Calculated properties

Formula	Space group	System	Method	Remark	Result	experiment
strontium zinc silicide Sr₂ZnSi	No. 38	-	DFT (PBEsol)	-	ΔH_f -0.32 eV atom⁻¹	-
Ni₂Ga₂Al intermetallic	No. 164	+0.5% biaxial strain in the (0001) plane	PET-OMAD-S (machine-learned potential)	without LO-TO splitting	highest optical phonon frequency at Γ 348 cm^-1	-
La₆As₂SbBi₃	No. 12	at 1.5 GPa	DFT-LDA	-	DOS within ~0.4 eV of E_F 0.233 states/eV per atom	-
Ti₂Ru₃In intermetallic	No. 123	-	r2SCAN meta-GGA	-	volume 15.1 Å^3/atom	-
MgScCuSn	F-43m	-	PET-OMAD-S (machine-learned potential)	-	v_L (polycrystal) 4.260 km/s; transverse sound velocity v_t of the polycrystalline aggregate 2.015 km/s; Debye temperature Θ_D from the average sound velocity 254.2 K	-
bismuth gallium oxide BiGaO₃	No. 54	-1.2% uniaxial strain along [001]	HSE06 hybrid DFT	-	calculated bandgap 3.12 eV	-
Cu3Ir4Ge2	P-3m1	-	DFT (PBEsol)	-	volume 13.1 Å^3/atom	-
B19 TiNi	No. 51	-	DFT (PBEsol)	doubtful: it relaxed to a cell whose proportions differ from the given one's by over 8%	DOS within ~0.2 eV of E_F 1.085 states/eV per atom; mean Fermi velocity ⟨v_F⟩ 2.739 10⁵ m/s	-
scandium indium aluminum nitride Sc₂InAl₂N₅	No. 12	-1% biaxial strain in the (001) plane	DFT (PBEsol)	without LO-TO splitting	highest optical phonon frequency at Γ 697 cm^-1	-
P₂S₃	No. 2	-	DFT-LDA	-	CBM effective mass 0.98 m_e	-
KInTe2	I-4m2	-	HSE06 hybrid DFT	-	calculated bandgap 1.31 eV	-
InGaO₃ II	-	-	CAM-B3LYP	-	calculated bandgap 6.35 eV	InGaO3 (β-Ga2O3 type, C2/m): band gap = 3.3 eV (approximate)
cubic perovskite CsYbCl3	Pm-3m	+2.4% uniaxial strain along [110]	SG4	without LO-TO splitting	highest optical phonon frequency at Γ 234 cm^-1	-
ReFe2Ni	P4/mmm	at 2.5 GPa	MACE-MPA-0 (machine-learned potential)	doubtful: it relaxed to a cell whose proportions differ from the given one's by over 8%	lowest zone-centre optic mode frequency (negative when imaginary) 112.4 cm^-1	-
In₄AlAs₄Sb	No. 160	-	optB88-vdW	-	volume 30.1 Å^3/atom	-
Ga₂AlNSb₂	No. 44	-	DFT (PBEsol)	-	DOS within ~0.2 eV of E_F 0.137 states/eV per atom	-